Relaxed structures from a DFT study of Ge on Zr's site next to N on O's site in ZrO2 (P21/c)

They can include metastable forms and reference structures, such as a clean host or a free molecule. Learned potentials proposed many of the starting structures, and made any amorphous part.

A periodic cell (GeNO95Zr47, charge -1), relaxed in DD-r2SCAN (20.6% exact exchange):
144
Lattice="-4.2734 -10.3983 -5.2344 4.2734 -10.3983 5.2344 -11.1317 5.1992 5.2344" pbc="T T T"
Zr -3.408 -10.25 -3.777
O -4.945 -9.069 -2.745
O -4.456 -6.539 -2.511
O -4.494 -11.728 -2.444
O -2.612 -14.714 -1.815
O -7.76 -9.514 -1.812
O -2.626 -9.532 -1.826
O -2.611 -4.302 -1.814
Zr -6.045 -10.613 -1.503
Zr -6.022 -5.425 -1.536
Zr -3.801 -13.219 -1.083
Zr -8.935 -8.014 -1.088
Zr -3.797 -8.033 -1.123
O -2.125 -17.315 -0.808
O -7.229 -12.107 -0.78
O -2.074 -12.131 -0.797
O -12.323 -6.946 -0.81
O -7.217 -6.913 -0.793
O -2.087 -6.927 -0.816
N -0.326 -19.796 -0.267
O -5.366 -14.337 -0.11
O -0.214 -14.345 -0.11
O -10.486 -9.144 -0.113
O -5.368 -9.131 -0.115
O -0.241 -9.136 -0.127
O -0.247 -3.981 -0.107
O -10.509 -3.944 -0.115
O -5.341 -3.917 -0.144
O -4.906 -11.666 0.145
O -10.02 -6.47 0.127
O -4.898 -6.452 0.106
O -3.04 -13.884 0.809
O -8.171 -8.687 0.807
O -3.056 -8.68 0.798
O -13.39 -3.487 0.79
O -8.173 -3.498 0.789
O -3.022 -3.457 0.756
Zr -1.334 -18.043 1.06
Zr -6.483 -12.792 1.109
Zr -1.329 -12.785 1.103
Zr -11.602 -7.601 1.097
Zr -6.46 -7.581 1.097
Zr -1.346 -7.577 1.084
Zr -11.655 -2.4 1.07
Zr -6.47 -2.381 1.088
Zr -1.286 -2.369 1.127
Zr -4.222 -15.393 1.531
Zr 0.9 -15.39 1.515
Zr -9.373 -10.182 1.536
Zr -4.24 -10.185 1.53
Zr 0.884 -10.165 1.505
Zr -9.378 -4.988 1.525
Zr -4.224 -4.962 1.489
Zr 0.915 -4.984 1.513
Zr -4.235 0.211 1.529
O -2.506 -16.497 1.81
O -7.658 -11.279 1.836
O -2.51 -11.278 1.816
O -12.754 -6.082 1.806
O -7.67 -6.11 1.844
O -2.518 -6.061 1.795
O -7.657 -0.88 1.797
O -2.529 -0.888 1.845
O -5.782 -14.262 2.507
O -0.654 -14.255 2.501
O -10.927 -9.061 2.514
O -5.8 -9.059 2.51
O -0.671 -9.058 2.477
O -10.947 -3.868 2.491
O -5.794 -3.864 2.47
O -0.651 -3.86 2.514
O -5.808 1.336 2.502
O -5.312 -16.94 2.738
O -10.471 -11.706 2.736
O -0.18 -11.728 2.736
O -5.326 -6.528 2.723
O -0.224 -6.526 2.734
O -10.482 -1.344 2.728
O -5.343 -1.336 2.73
O -5.336 -11.733 2.751
O -10.451 -6.535 2.756
O -8.583 -14.724 3.405
O -3.466 -14.72 3.416
O -8.599 -9.484 3.444
O -3.481 -9.522 3.422
O 1.541 -9.515 3.447
O -8.61 -4.3 3.398
O -3.469 -4.291 3.382
O -8.625 0.871 3.402
Zr -6.897 -15.828 3.712
Zr -12.031 -10.629 3.714
Zr -6.917 -10.633 3.74
Zr -1.765 -10.612 3.715
Zr -12.048 -5.413 3.697
Zr -6.897 -5.41 3.71
Zr -1.78 -5.399 3.71
Zr -12.025 -0.217 3.718
Zr -6.916 -0.204 3.707
Ge 3.007 -10.468 3.789
Zr -9.873 -13.308 4.094
Zr -4.669 -13.221 4.14
Zr 0.503 -13.194 4.132
Zr -4.678 -8.014 4.14
Zr -9.805 -2.813 4.126
Zr -4.666 -2.812 4.137
Zr -9.827 2.419 4.139
Zr -9.783 -7.997 4.17
Zr 0.414 -7.962 4.158
O -8.104 -12.133 4.431
O -2.946 -12.121 4.424
O -2.952 -6.918 4.416
O -8.09 -1.717 4.415
O 2.262 -11.971 4.473
O -8.128 -6.823 4.553
O -6.249 -9.125 5.14
O -1.125 -9.132 5.112
O -6.225 -3.935 5.07
O -10.923 -11.703 5.34
O -0.623 -11.656 5.346
O -5.763 -6.464 5.328
O -5.76 -1.259 5.349
O -5.776 -11.672 5.357
O -10.895 -6.453 5.375
O -0.643 -6.458 5.354
O -10.894 -1.284 5.352
O -10.738 3.689 5.544
O -3.921 -8.676 6.031
O 1.177 -8.662 6.045
O -9.045 -3.498 6.027
O -3.9 -3.496 6.013
O -8.977 1.634 6.02
O -9.062 -8.615 6.103
Zr -2.211 -7.586 6.337
Zr -7.316 -2.377 6.317
Zr -7.302 -7.536 6.411
Zr -5.111 -10.182 6.762
Zr -5.119 -5.005 6.772
O -8.523 -11.272 7.037
O -3.341 -6.064 7.035
O -8.531 -0.916 7.069
O -8.413 -5.944 7.284
O -6.585 -3.787 7.628
O -6.693 -9.079 7.748
O -6.065 -6.594 7.92

A periodic cell (GeNO95Zr47, charge +3), relaxed in r2SCAN:
144
Lattice="-4.2817 -10.4501 -5.2588 4.2817 -10.4501 5.2588 -11.1779 5.2251 5.2588" pbc="T T T"
Zr -3.381 -10.241 -3.716
O -4.954 -9.116 -2.718
O -4.482 -11.816 -2.505
O -4.474 -6.58 -2.491
O -2.585 -14.748 -1.849
O -7.778 -9.574 -1.8
O -2.624 -9.554 -1.805
O -2.62 -4.386 -1.793
Zr -6.057 -10.686 -1.531
Zr -6.071 -5.438 -1.527
Zr -3.806 -13.302 -1.099
Zr -3.827 -8.067 -1.08
Zr -8.97 -8.042 -1.103
O -2.054 -17.367 -0.786
O -7.246 -12.214 -0.838
O -2.102 -6.995 -0.766
O -12.42 -6.944 -0.791
O -7.237 -6.948 -0.789
O -2.158 -12.074 -0.66
O -0.253 -19.628 -0.103
O -5.379 -14.417 -0.124
O -0.241 -14.382 -0.117
O -10.523 -9.179 -0.136
O -5.406 -9.197 -0.082
O -0.228 -9.175 -0.099
O -10.581 -3.985 -0.123
O -0.239 -3.96 -0.109
O -5.403 -3.932 -0.133
O -4.939 -11.734 0.109
O -10.071 -6.5 0.112
O -4.912 -6.497 0.132
O -8.2 -3.454 0.72
O -3.024 -13.986 0.785
O -8.191 -8.702 0.826
O -13.37 -3.521 0.798
O -3.087 -3.466 0.828
O -3.051 -8.822 0.926
Zr -1.302 -18.064 1.136
Zr -6.533 -12.868 1.086
Zr -1.289 -12.914 1.084
Zr -11.645 -7.618 1.102
Zr -6.492 -7.595 1.109
Zr -1.354 -7.635 1.113
Zr -11.664 -2.406 1.112
Zr -6.489 -2.384 1.084
Zr -1.318 -2.406 1.109
Zr -4.249 -15.47 1.521
Zr 0.92 -15.482 1.532
Zr -4.331 -10.305 1.47
Zr -9.392 -10.224 1.505
Zr 0.966 -10.219 1.476
Zr -9.415 -4.988 1.506
Zr -4.26 -5.003 1.527
Zr 0.914 -5.008 1.519
Zr -4.202 0.24 1.566
O -2.517 -16.551 1.833
O -7.655 -11.292 1.795
O -7.693 -6.078 1.798
O -2.525 -6.093 1.794
O -7.691 -0.918 1.805
O -2.511 -0.872 1.81
O -12.864 -6.159 1.88
O -2.72 -11.544 2.057
O -5.866 -14.365 2.491
O -0.64 -14.326 2.516
O -10.959 -9.098 2.507
O -10.992 -3.878 2.513
O -0.676 -3.912 2.516
O -5.845 -3.836 2.49
O -5.813 1.351 2.471
O -0.692 -9.193 2.56
O -5.584 -9.113 2.629
O -5.358 -17.024 2.735
O -10.481 -11.783 2.733
O -5.402 -11.825 2.729
O -0.197 -6.604 2.734
O -10.497 -6.549 2.748
O -5.397 -6.525 2.746
O -10.499 -1.338 2.748
O -5.336 -1.332 2.699
O -0.196 -11.743 2.762
O -8.651 -14.802 3.412
O -3.51 -14.774 3.414
N -2.862 -10.995 3.384
O -8.625 -9.548 3.434
O -8.653 -4.298 3.398
O -8.608 0.937 3.356
O 1.626 -9.588 3.46
O -3.531 -4.396 3.463
Zr -6.947 -15.937 3.716
Zr -12.041 -10.648 3.713
Zr -12.082 -5.436 3.746
Zr -6.972 -5.402 3.716
Zr -1.78 -5.45 3.709
Zr -6.921 -0.212 3.702
Zr -6.95 -10.685 3.752
Ge -1.088 -10.522 3.823
Zr -12.068 -0.241 3.755
Zr -4.814 -13.34 4.104
Zr -9.821 -8.039 4.14
Zr -4.703 -2.829 4.139
Zr -9.844 2.381 4.15
Zr -9.85 -13.293 4.154
Zr 0.508 -13.333 4.161
Zr 0.56 -7.974 4.169
Zr -4.796 -7.914 4.248
Zr -9.844 -2.802 4.152
O -3.144 -12.028 4.287
O -2.939 -7.085 4.341
O -8.126 -12.191 4.44
O 2.195 -12.196 4.446
O -8.108 -6.941 4.456
O -8.125 -1.688 4.456
O -1.006 -9.224 5.09
O -6.275 -3.966 5.139
O -6.299 -9.174 5.173
O -0.664 -11.67 5.279
O -5.771 -1.269 5.349
O -10.914 -11.71 5.377
O -5.817 -11.735 5.369
O -10.931 -6.504 5.388
O -5.781 -6.511 5.376
O -0.663 -6.515 5.363
O -10.947 -1.276 5.379
O -10.94 3.953 5.382
O -3.866 -8.856 5.889
O -9.059 1.687 6.028
O -9.104 -8.714 6.086
O 1.227 -8.663 6.106
O -9.063 -3.483 6.056
O -3.96 -3.494 6.067
Zr -2.219 -7.644 6.331
Zr -7.391 -7.645 6.395
Zr -7.342 -2.369 6.354
Zr -5.133 -10.252 6.769
Zr -5.144 -4.993 6.802
O -3.435 -6.181 7.039
O -8.555 -11.353 7.101
O -8.545 -6.098 7.079
O -8.555 -0.901 7.103
O -6.706 -9.126 7.786
O -6.712 -3.875 7.78
O -6.234 -6.575 8.004
Zr -7.793 -5.446 9.013

A periodic cell (GeNO95Zr47, charge +1), relaxed in r2SCAN:
144
Lattice="-4.2817 -10.4501 -5.2588 4.2817 -10.4501 5.2588 -11.1779 5.2251 5.2588" pbc="T T T"
Zr -3.374 -10.181 -3.693
O -4.955 -9.089 -2.752
O -4.48 -11.792 -2.468
O -4.477 -6.561 -2.519
O -2.616 -14.814 -1.805
O -7.783 -9.583 -1.826
O -2.625 -9.555 -1.808
O -2.614 -4.252 -1.828
Zr -6.051 -10.661 -1.513
Zr -6.089 -5.49 -1.544
Zr -3.805 -13.293 -1.079
Zr -8.987 -8.068 -1.104
Zr -3.817 -8.035 -1.093
O -2.076 -17.441 -0.836
O -7.232 -12.175 -0.828
O -2.079 -12.191 -0.805
O -7.247 -6.986 -0.816
O -12.418 -6.94 -0.823
O -2.098 -6.939 -0.802
O -0.246 -19.725 -0.177
O -5.39 -14.417 -0.105
O -0.228 -14.409 -0.115
O -10.558 -9.177 -0.12
O -5.383 -9.182 -0.116
O -0.245 -9.189 -0.113
O -10.557 -3.955 -0.113
O -5.414 -3.977 -0.132
O -0.253 -4.01 -0.069
O -4.909 -11.721 0.136
O -10.074 -6.499 0.115
O -4.916 -6.489 0.103
O -3.054 -3.411 0.706
O -3.062 -13.942 0.827
O -8.215 -8.731 0.806
O -3.06 -8.701 0.828
O -13.397 -3.465 0.824
O -8.221 -3.492 0.816
Zr -1.344 -18.065 1.09
Zr -6.495 -12.84 1.109
Zr -1.34 -12.849 1.093
Zr -11.677 -7.628 1.082
Zr -6.489 -7.623 1.099
Zr -1.326 -7.619 1.105
Zr -11.635 -2.377 1.112
Zr -6.515 -2.375 1.119
Zr -1.324 -2.435 1.21
Zr -4.274 -15.456 1.535
Zr 0.918 -15.445 1.516
Zr 0.904 -10.256 1.521
Zr -9.404 -10.23 1.523
Zr -4.243 -10.234 1.531
Zr -9.419 -5.013 1.524
Zr -4.238 -5.003 1.52
Zr 0.924 -5.01 1.516
Zr -4.248 0.216 1.529
O -2.533 -16.564 1.803
O -7.674 -11.324 1.827
O -2.491 -11.314 1.812
O -12.866 -6.103 1.822
O -7.694 -6.125 1.824
O -2.506 -6.062 1.789
O -7.693 -0.866 1.812
O -2.505 -0.879 1.773
O -0.71 -14.354 2.517
O -5.82 -14.313 2.522
O -10.978 -9.128 2.509
O -5.819 -9.097 2.515
O -0.613 -9.126 2.52
O -10.996 -3.885 2.512
O -5.819 -3.872 2.5
O -0.656 -3.892 2.546
O -5.835 1.343 2.513
O -10.496 -11.861 2.725
O -10.522 -6.574 2.748
O -5.327 -6.551 2.696
O -5.364 -1.33 2.74
O -5.34 -17.024 2.752
O -5.34 -11.782 2.76
O -0.16 -11.827 2.758
O -0.208 -6.577 2.75
O -10.515 -1.347 2.75
O -8.653 -14.783 3.403
O -3.509 -14.811 3.446
O -8.644 -9.56 3.447
O -3.488 -9.585 3.447
O -8.656 -4.336 3.431
O -3.476 -4.312 3.398
O -8.692 0.89 3.435
O 1.654 -9.618 3.51
Zr -6.933 -15.902 3.732
Zr -12.061 -10.677 3.719
Zr -6.919 -10.665 3.739
Zr -1.771 -10.668 3.734
Zr -12.075 -5.449 3.731
Zr -6.922 -5.433 3.709
Zr -1.772 -5.446 3.736
Zr -12.076 -0.209 3.747
Zr -6.958 -0.196 3.73
Zr 0.313 -13.363 4.127
Zr -4.685 -8.047 4.137
Zr -9.942 2.438 4.095
Zr -9.82 -13.299 4.16
Zr -4.693 -13.284 4.158
Zr -9.825 -8.053 4.165
Zr 0.452 -8.032 4.179
Zr -9.855 -2.839 4.152
Zr -4.687 -2.813 4.157
O -2.938 -12.201 4.441
O -2.943 -6.973 4.412
O -8.115 -12.178 4.459
N 3.482 -11.941 4.476
O -8.145 -6.893 4.51
O -8.126 -1.738 4.451
O -6.263 -9.161 5.145
O -1.11 -9.194 5.145
O -6.264 -3.947 5.15
O -5.769 -6.474 5.264
O -10.94 -11.729 5.365
O -5.787 -11.711 5.384
O -0.603 -11.739 5.363
O -10.928 -6.49 5.39
O -0.618 -6.505 5.371
O -10.927 -1.298 5.381
O -5.793 -1.256 5.362
O -10.895 3.858 5.488
O -3.929 -3.468 6.048
O -9.087 -8.685 6.088
O -3.934 -8.699 6.06
O 1.205 -8.697 6.086
O -9.084 -3.525 6.084
O -9.096 1.728 6.062
Zr -7.366 -2.398 6.331
Zr -7.319 -7.584 6.381
Zr -2.205 -7.626 6.358
Zr -5.135 -10.203 6.788
Zr -5.092 -5.061 6.752
O -3.303 -6.034 7.007
O -8.567 -11.327 7.089
O -8.535 -0.887 7.065
O -8.478 -6.066 7.26
O -6.755 -9.135 7.767
O -5.912 -6.684 7.771
O -6.794 -3.978 7.813
Ge -7.884 -5.084 8.826
